{"compound": "orthorhombic Ca2Fe2O7 (calcium iron oxide)", "space_group": "Imma", "method": "r2SCAN+U", "rms displacement at 298 K (Ca, a) [Å]": 0.076, "rms displacement at 298 K (Ca, b) [Å]": 0.091, "rms displacement at 298 K (Ca, c) [Å]": 0.120, "rms displacement at 298 K (Fe, a) [Å]": 0.059, "rms displacement at 298 K (Fe, b) [Å]": 0.058, "rms displacement at 298 K (Fe, c) [Å]": 0.058}
{"compound": "Cs2Ag2HfS4", "space_group": "C222", "method": "r2SCAN+rVV10", "rms displacement at 298 K (Hf, a) [Å]": 0.093, "rms displacement at 298 K (Hf, b) [Å]": 0.106, "rms displacement at 298 K (Hf, c) [Å]": 0.092, "rms displacement at 298 K (S, a) [Å]": 0.119, "rms displacement at 298 K (S, b) [Å]": 0.130, "rms displacement at 298 K (S, c) [Å]": 0.120}
{"compound": "monoclinic O9Sb3Y", "space_group": "P21/m", "method": "DFT-r2SCAN", "rms displacement at 298 K (Y, a) [Å]": 0.057, "rms displacement at 298 K (Y, b) [Å]": 0.060, "rms displacement at 298 K (Y, c) [Å]": 0.071, "rms displacement at 298 K (Sb, a) [Å]": 0.053, "rms displacement at 298 K (Sb, b) [Å]": 0.051, "rms displacement at 298 K (Sb, c) [Å]": 0.053}
{"compound": "orthorhombic BiC4N4RbS4", "space_group": "P21212", "method": "DFT-r2SCAN", "rms displacement at 298 K (C, a) [Å]": 0.156, "rms displacement at 298 K (C, b) [Å]": 0.147, "rms displacement at 298 K (C, c) [Å]": 0.155, "rms displacement at 298 K (N, a) [Å]": 0.165, "rms displacement at 298 K (N, b) [Å]": 0.160, "rms displacement at 298 K (N, c) [Å]": 0.179}